Task: estimate the SevenNet-0 (machine-learned potential) result for tetragonal NdFeSi3 (I4mm).
Answer: G_H 38.15 GPa, polycrystalline Young's modulus (Hill) 102.6 GPa, elastic stiffness coefficient c11 159.7 GPa, elastic stiffness coefficient c12 79.13 GPa, elastic stiffness coefficient c13 87.29 GPa and elastic stiffness coefficient c33 165.2 GPa

Q: What does MACE-MPA-0 (machine-learned potential) give for rhombohedral SrNiCuGa (R3m)?
A: The G_H is 25.16 GPa, the polycrystalline Young's modulus (Hill) is 64.64 GPa, the elastic stiffness coefficient c11 is 126.7 GPa, the elastic stiffness coefficient c12 is 52.87 GPa, the elastic stiffness coefficient c13 is 11.71 GPa and the elastic stiffness coefficient c33 is 74.63 GPa.

Task: estimate the PBEsol result for orthorhombic In5GaN6 (C222).
Answer: G_H 58.53 GPa, polycrystalline Young's modulus (Hill) 154.5 GPa, Poisson's ratio (Hill) 0.320, empirically estimated Vickers hardness 8.839 GPa, longitudinal wave velocity of the polycrystalline aggregate 5.681 km s⁻¹ and polycrystalline shear wave velocity 2.926 km s⁻¹

Task: estimate the PET-OMat-S (machine-learned potential) result for rhombohedral Mg3Zn4Se7 (R3).
Answer: G_H 21.62 GPa, polycrystalline Young's modulus (Hill) 56.78 GPa, elastic stiffness coefficient c11 84.87 GPa, elastic stiffness coefficient c12 36.03 GPa, elastic stiffness coefficient c13 30.83 GPa and elastic stiffness coefficient c33 90.46 GPa

Task: estimate the PBEsol result for tetragonal Y4Al2O (I4/mmm).
Answer: G_H 32.99 GPa, polycrystalline Young's modulus (Hill) 85.86 GPa, elastic stiffness coefficient c11 154.2 GPa, elastic stiffness coefficient c12 43.39 GPa, elastic stiffness coefficient c13 36.23 GPa and elastic stiffness coefficient c33 115.5 GPa

Task: estimate the PET-OMAD-S (machine-learned potential) result for triclinic Mg5CdS2Se2Te2 (P1).
Answer: G_H 13.82 GPa, polycrystalline Young's modulus (Hill) 37.62 GPa, Poisson's ratio (Hill) 0.361, longitudinal wave velocity of the polycrystalline aggregate 4.202 km s⁻¹, polycrystalline shear wave velocity 1.957 km s⁻¹ and elastic Debye temperature θ_D 218.0 K

Task: estimate the MACE-MPA-0 (machine-learned potential) result for tetragonal HfZrMoCo (P4mm).
Answer: G_H 55.69 GPa, polycrystalline Young's modulus (Hill) 149.3 GPa, elastic stiffness coefficient c11 269.2 GPa, elastic stiffness coefficient c12 127.1 GPa, elastic stiffness coefficient c13 90.66 GPa and elastic stiffness coefficient c33 254.6 GPa

Q: What does PET-OMAD-S (machine-learned potential) give for ZrGeC2 (P3m1)?
A: The G_H is 48.66 GPa, the polycrystalline Young's modulus (Hill) is 131.6 GPa, the elastic stiffness coefficient c11 is 249.5 GPa, the elastic stiffness coefficient c12 is 91.33 GPa, the elastic stiffness coefficient c13 is 107.4 GPa and the elastic stiffness coefficient c33 is 219.9 GPa.